DFT results

Crystal  Symmetry  Functional  Absorption of a small sphere in water (400 to 700 nm) [μm²/μm³]  Absorption of a small sphere in water (700 to 1350 nm) [μm²/μm³]
BaLi₂Mg₂Si₂  R3̄m  r²SCAN  9.9  2.9